Calculated properties

When tetragonal HfGeTe [P4/nmm] is calculated with r2SCAN meta-GGA, the phonon-limited resistivity at 300 K along the best direction in r2SCAN is 11.26 μΩ cm, the ratio of the highest to the lowest resistivity by direction in r2SCAN is 16.35, the phonon-limited resistivity at 77 K by Ziman's formula in r2SCAN is 2.35 μΩ cm, the rise of the phonon-limited resistivity with temperature at 300 K in r2SCAN is 0.37 % per K, the Drude lifetime of the electrons at 300 K in r2SCAN is 22.1 fs and the plasma energy in r2SCAN is 3.68 eV.
We ran derived from a calculation of effective masses (r2SCAN on HSE06+D3's structure, without spin-orbit coupling) on PdGeS3 [Pmma] and found that its hole mass in the lightest direction within the layers in r2SCAN is 0.37 mₑ and its ratio of the heaviest to the lightest hole mass within the layers in r2SCAN is 5.2.
When tetragonal LiLuCl$_{4}$ [I4$_{1}$/a] is calculated with r2SCAN+D4, the volume is 21.6 Å³ per atom.
When monoclinic Lu(BF$_{4}$)F$_{2}$ [P2$_{1}$/m] is calculated with r2SCAN meta-GGA, the net moment is 0.00 μB per atom.